{"compound": "Sc₂PTe", "space_group": "P6₃/mmc", "method": "r²SCAN", "lightness in the CIE L*a*b* color space": 67, "color coordinate a*": 4, "b*": 2, "chroma (C*_ab)": 5}
{"compound": "Ni₆In₂C", "space_group": "Fm-3m", "method": "r²SCAN", "lightness in the CIE L*a*b* color space": 75, "color coordinate a*": -2, "b*": 11, "chroma (C*_ab)": 11}